DFT-r2SCAN gives Hf5TiZn4 (P4/mmm) a Ti spin moment magnitude (with SOC) of 1.22 Bohr magnetons. DFT-r2SCAN gives Y4TlIn3 (P4/mmm, No. 123) a calculated band gap with SOC of 0.00 eV. DFT-HSE06 gives Ca7VN6 (Pbcn) a size of the largest magnetic moment inside any vanadium atomic sphere of 0.20 Bohr magnetons. DFT-r2SCAN gives Sr2Pd5Cu2Bi (P4/mbm, No. 127) an imaginary part of the interband dielectric function at 0.5 eV of 35, an imaginary part of the interband dielectric function at 0.75 eV of 31, an imaginary part of the interband dielectric function at 1 eV of 22, an imaginary part of the interband dielectric function at 1.25 eV of 26, an imaginary part of the interband dielectric function at 1.5 eV of 30 and an imaginary part of the interband dielectric function at 2 eV of 22.